* C₄H₂N₂Te₄ (P2₁/c), external pressure of 4.5 GPa: HSE06 calculated band-gap energy 0.00 eV
* intermetallic ScTi₂Cr₃ (P4/mmm), +3.6% (001) biaxial strain: PBEsol (remark: doubtful) strain perpendicular to the (001) plane -2.423 %
* molybdenum zirconium nitride (MoZrN₂) (P6̄m2): r2SCAN N(E) within ~0.2 eV of EF 0.397 states/eV per atom
* V5Ru2Fe (I4/mmm), +2% uniaxial strain along [001]: mBEEF N(E) within ~0.2 eV of EF 0.721 states/eV per atom
* intermetallic Co₅Al (P4/mmm): PBEsol density ρ 8.187 g cm⁻³, mean NN distance 2.405 Å, unit-cell edge length a 2.849 Å, c-axis length 8.039 Å, average Co-site bond length (10 nearest neighbors) 2.462 Å
* Ti3CoS6 (R3), R3 order with 55% unlike pairs: HSE06 maximum atom-resolved spin moment 2.403 Bohr magnetons
* Ta₂Mn₄GeSi (P4/mmm): BEEF-vdW (remark: doubtful) V/N 13.1 Å³ per atom
* cesium gold fluoride (CsAuF₄) (P4/mmm): PBEsol reflectivity at 589 nm 50.83 %, optical constant n at 589 nm 0.345, 589 nm extinction coefficient 1.000, optical constant n at 193 nm 1.308, 193 nm extinction coefficient 0.189
* intermetallic CoPd₃ (Pmmn), up-down-up-down spin configuration: PBEsol total magnetic moment per atom 0.00 μB/atom [expt.: CoPd3 (phase not stated): saturation moment per atom = 0.85 μB (extrapolated to 0 K and infinite field, magnetic induction)]
* intermetallic Sc₃NiZn₂ (P3̄m1): LDA calculated band-gap energy 0.00 eV
* wolframite InTaO4 (P2/c), -1% uniaxial strain along [100]: PBEsol low-frequency dielectric constant 17.6
* intermetallic ZrPd₅Ga (P4/mmm), [001] axis strained uniaxially by -2%: HSE06 V/N 16.0 Å³ per atom
* Zn9Se8 (Fm-3m): SevenNet-l3i5 (machine-learned potential) bulk modulus B0 23 GPa
* intermetallic VNi (P4/mmm): MEAM (force field) lowest zone-center optical phonon frequency (negative if imaginary) 205.0 cm-1
* mercury telluride (HgTe) (P6₃/mmc): PBEsol (remark: doubtful) 589 nm extinction coefficient 1.690
* zirconium germanide (ZrGe₃) (Cmcm): PBEsol calculated band-gap energy 0.00 eV